A complex of an O atom occupying a N lattice site and a S atom occupying a N lattice site in c-BN (charge +1, spin 1/2, about Cs symmetry, nucleus: B with 3 N at 1.53 to 1.54 Å and 1 S at 1.78 Å, 2.66 Å from the atom with the most spin) was studied in DD-PBE0 on HSE06 geometries (remark: this charge is never the stable one), where its isotropic ¹¹B hyperfine coupling constant equals 26.0 MHz, its b(¹¹B) (A∥ = a + 2b) equals 2.55 MHz, its ¹¹B nuclear quadrupole coupling eQV_zz/h equals 0.79 MHz and its Voronoi atomic spin population ρ equals 0.040 electrons.